Computed values

Calculations on Co6Ge6Ta in #191 with r2SCAN yield a volume of 12.6 Å³/atom.

With PET-OMat-S (machine-learned potential), we obtain for LaZnAl in C2/m a volume of 23.3 Å³/atom.

Calculations on Ti8HfVGe6 in I-42m with PET-OMat-S (machine-learned potential) yield a volume of 16.2 Å³/atom.

With r2SCAN, we obtain for Cs4O4Pt in #87 a volume of 24.4 Å³/atom.

Calculations on Mn2MoSi in #12 with PBEsol yield a volume of 11.7 Å³/atom.

Calculations on C2NY6 in #12 with PBEsol yield a volume of 21.5 Å³/atom.

Calculations on Ti4SnPN2 in P-6m2 with PBEsol yield a volume of 12.9 Å³/atom.

With PET-MAD-S 1.6 (machine-learned potential), we obtain for AgAuZr2 in #139 a volume of 19.6 Å³/atom.

With HSE06, we obtain for Al3As4Ga2P in #44 a volume of 22.3 Å³/atom.

With PBEsol, we obtain for FeCoPt4Ni2 in I4/mmm a volume of 13.0 Å³/atom.

With r²SCAN+SOC, we obtain for Hf2ZrRu3Ge2Si in Amm2 a volume of 16.0 Å³/atom.

Calculations on Zr6Sn2Ge in P-62m with TM yield a volume of 21.7 Å³/atom.